Calculated properties

| Formula | Method | Remark | Result |
|---|---|---|---|
| loss of one H atom from adsorbed CH₃CH(CH₃)OH to the Mo(110) surface, leaving CH₃CH(CH₃)O* and H* | harmonic transition-state theory on r²SCAN+rVV10//rev-vdW-DF2 | the same calculation in rev-vdW-DF2 missed its lab check on barriers | log10 k_fwd (s⁻¹) at 200 °C 11.6; log10 k_fwd (s⁻¹) at 300 °C 11.9; log10 k_fwd (s⁻¹) at 400 °C 12.1; log10 of the backward rate constant in site⁻¹ s⁻¹ at 300 °C and unit coverages -3.6; base-10 logarithm of the reactive sticking coefficient at 300 °C 0.0 |
| the reaction cyclo[C(CHC)CH(O)CHCHCHCH]* → cyclo[C(CHC)CH(O)CCHCHCH]* + H* on Ru(10-15) | harmonic transition-state theory on rev-vdW-DF2 | this method missed its lab check on barriers | log10 k_fwd (s⁻¹) at 200 °C -2.3; log10 k_fwd (s⁻¹) at 300 °C 0.4; log10 k_fwd (s⁻¹) at 400 °C 2.3; log10 of the backward rate constant in site⁻¹ s⁻¹ at 300 °C and unit coverages 3.5 |